Calculated properties

Calculations on the O–Si complex (O(C)–Si(C)) in 4H-SiC (4H polytype, charge +1, spin 1/2, on the hexagonal site of C and the quasi-cubic site of C, about Cs symmetry, nucleus: Si with 4 Si at 2.15 to 2.20 Å, part of the defect, 3.12 Å from the atom with the most spin) with HSE06 hybrid DFT (remark: this charge is never the stable one; the isotropic part lacks core polarization) yield an isotropic part of the ²⁹Si hyperfine tensor of 3.84 MHz and an axial component b of the ²⁹Si hyperfine tensor (A∥ = a + 2b) of -0.51 MHz.